optB88-vdW run on trigonal ZrS2 [P-3m1], 1T polytype, shearing of (0001) planes in the [-1100] direction, other stresses allowed to relax (remark: the same calculation in r2SCAN+rVV10 missed its lab check; the indices depend on the axes' setting, which may be turned 180° about c from the usual one) finished: theoretical strength in shear τth (first local maximum of the Cauchy stress) = 0.85 GPa
rev-vdW-DF2 run on reaction Cu(hfac)2(g) + 4 [AlH(CH3)2]2(g) → CuAl2(s) + 2 AlH2(hfac)(g) + 4 Al(CH3)3(g) + 4 CH4(g), hfac: hexafluoroacetylacetonate (remark: this method missed its lab check, putting depositions too far uphill) finished: reaction energy without zero-point or thermal corrections = -3.58 eV, ΔrG at 200 °C, pi = 1 bar for every gas = -6.83 eV, ΔrG at 300 °C, pi = 1 bar for every gas = -7.51 eV, ΔrG at 400 °C, pi = 1 bar for every gas = -8.17 eV
rev-vdW-DF2//r2SCAN+rVV10 run on 4H-SiC(000-1):H (1 ML H on the top C layer) after substitution of 12.2 H nm⁻² by I, cell area 0.98 nm² (remark: a rebuilt layer, which a real surface needn't reach; on the hexagonally stacked one of this polytype's two terraces; r2SCAN+rVV10 missed its lab check on level shifts) finished: ΔV_vac relative to the unmodified surface, referenced to the bulk-like potential in the slab interior = 1.78 eV
rev-vdW-DF2 run on solid La(C13H28N3)3 (C13H28N3 has SMILES CC(C)N=C([N-]C(C)C)N(C(C)C)C(C)C), molecular crystal, space group P21/c, 4 formula units per primitive cell, hypothetical packing copied from the Ce analogue finished: ⟨La–N⟩ = 2.531 Å, shortest intermolecular hydrogen–hydrogen contact distance = 2.08 Å, shortest intermolecular C···H distance = 2.78 Å, shortest intermolecular carbon–carbon contact distance = 3.46 Å